Computed values

Calculations on gamma-MoC (11-20) [P-6m2] (slab: large) with RPBE yield a RPBE adsorption energy of H of -0.69 eV.
With RPBE, we obtain for stannite Cu2ZnSiTe4 (001) a RPBE adsorption energy of H of 0.74 eV.
With RPBE, we obtain for the (210) surface of ScIrAl [Pnma] a RPBE adsorption energy of H of -0.42 eV, a CO adsorption energy (RPBE) of -1.58 eV and a RPBE adsorption energy difference ΔE_H − ΔE_CO of 1.16 eV.
Calculations on the (11-22) surface of Ti5Ga3 [P63/mcm] with RPBE yield a RPBE adsorption energy of H of -1.089 eV.